First-principles data

We ran r2SCAN meta-GGA on Ba8Bi4O17 (P1) and found that its energy separation ΔE to the next valence band is 0.83 eV.